WC predicts that a (110) surface slab of gallium mononitride (ca. 8 Å thick) has an ionization energy of 5.64 eV.